amorphous indium gallium zinc oxide with an atomic ratio of In:Ga:Zn = 4:2:3, O atom (bonded to 3 In and 1 Ga at 1.86 to 2.28 Å), defect-free, melt-quenched sample 4
functional: r2SCAN with semicore states
remark: such values missed their lab check; a learned potential made the glass
¹⁷O quadrupole coupling constant (C_Q): 2.64 MHz

amorphous InGaZnO4 generated with a cooling rate of 3 K/ps, O atom (bonded to 1 In, 1 Ga and 1 Zn; 2.88 Å from the defect) at an O vacancy (charge +2; the missing O was bonded to 2 Ga and 1 Zn; nearest metals Ga at 1.9 Å, Zn at 1.9 Å, Ga at 2.0 Å, Zn at 3.2 Å and Zn at 3.3 Å)
functional: r²SCAN
remark: such values missed their lab check; a learned potential made the glass
¹⁷O quadrupole coupling constant (C_Q): 5.16 MHz
EFG tensor asymmetry: 0.15